HfTiMn3Fe (space group P63/mmc, no. 194)
functional: PBE
calculated k-mesh bandgap (can be wider than the actual bandgap, values under 0.1 eV given as 0): 0.00 eV

Co5AgF12 (space group Cmmm, no. 65)
functional: PBE+U
calculated k-mesh bandgap (can be wider than the actual bandgap, values under 0.1 eV given as 0): 0.00 eV

Sr3NiNb2O9 (space group P-3m1)
functional: r2SCAN
calculated k-mesh bandgap (can be wider than the actual bandgap, values under 0.1 eV given as 0): 2.49 eV

LiCo2Pb6 (space group P4/mbm, no. 127)
functional: PBE
calculated k-mesh bandgap (can be wider than the actual bandgap, values under 0.1 eV given as 0): 0.00 eV

Li5VO5 (space group C2/c, no. 15)
functional: PBE+U
calculated k-mesh bandgap (can be wider than the actual bandgap, values under 0.1 eV given as 0): 2.71 eV

MgMnB3O7 (space group Cmme)
functional: PBE+U
calculated k-mesh bandgap (can be wider than the actual bandgap, values under 0.1 eV given as 0): 0.62 eV

MnSn2O5 (space group Cmcm, no. 63)
functional: r2SCAN
calculated k-mesh bandgap (can be wider than the actual bandgap, values under 0.1 eV given as 0): 0.00 eV

Mg2MnIr5B2 (space group P4/mbm, no. 127)
functional: PBE
calculated k-mesh bandgap (can be wider than the actual bandgap, values under 0.1 eV given as 0): 0.00 eV

Sr3Dy2CoCd4 (space group P4/mmm)
functional: PBE
remark: 4f levels left out
calculated k-mesh bandgap (can be wider than the actual bandgap, values under 0.1 eV given as 0): 0.00 eV

LaNi3B (space group Imma, no. 74)
functional: PBE
calculated k-mesh bandgap (can be wider than the actual bandgap, values under 0.1 eV given as 0): 0.00 eV

Ba3VAlO6 (space group C2/c, no. 15)
functional: r2SCAN
calculated k-mesh bandgap (can be wider than the actual bandgap, values under 0.1 eV given as 0): 0.71 eV

Ba3SrCo2O6 (space group Cc, no. 9)
functional: r2SCAN
calculated k-mesh bandgap (can be wider than the actual bandgap, values under 0.1 eV given as 0): 1.52 eV

barium pyrovanadate (Ba2V2O7) (space group Cmcm, no. 63)
functional: r2SCAN
calculated k-mesh bandgap (can be wider than the actual bandgap, values under 0.1 eV given as 0): 1.37 eV

Sr2FeBiO6 (space group I4/mmm, no. 139)
functional: r2SCAN
calculated k-mesh bandgap (can be wider than the actual bandgap, values under 0.1 eV given as 0): 0.00 eV

Na2VMn2O7 (space group P-1)
functional: PBE+U
calculated k-mesh bandgap (can be wider than the actual bandgap, values under 0.1 eV given as 0): 1.31 eV

TbNi4B4 (space group P42/n, no. 86)
functional: PBE
remark: 4f levels left out
calculated k-mesh bandgap (can be wider than the actual bandgap, values under 0.1 eV given as 0): 0.00 eV

MnVAlO4 (space group Imma, no. 74)
functional: r2SCAN
calculated k-mesh bandgap (can be wider than the actual bandgap, values under 0.1 eV given as 0): 0.67 eV

ScNiO3 (space group Pnma, no. 62)
functional: r2SCAN
calculated k-mesh bandgap (can be wider than the actual bandgap, values under 0.1 eV given as 0): 0.00 eV

Ag5CrNi4O10 (space group P-1, no. 2)
functional: r2SCAN
calculated k-mesh bandgap (can be wider than the actual bandgap, values under 0.1 eV given as 0): 0.00 eV

CaFeB3O7 (space group Cmme)
functional: r2SCAN
calculated k-mesh bandgap (can be wider than the actual bandgap, values under 0.1 eV given as 0): 1.28 eV

ilmenite CoMnO3
functional: r2SCAN
calculated k-mesh bandgap (can be wider than the actual bandgap, values under 0.1 eV given as 0): 0.00 eV

Ba2ScMn3O8 (space group P4/mmm, no. 123)
functional: PBE+U
calculated k-mesh bandgap (can be wider than the actual bandgap, values under 0.1 eV given as 0): 0.00 eV

Sm2CrFe3 (space group P63/mmc, no. 194)
functional: PBE
remark: 4f levels left out
calculated k-mesh bandgap (can be wider than the actual bandgap, values under 0.1 eV given as 0): 0.00 eV

La3CoNi2 (space group Pnma, no. 62)
functional: PBE
calculated k-mesh bandgap (can be wider than the actual bandgap, values under 0.1 eV given as 0): 0.00 eV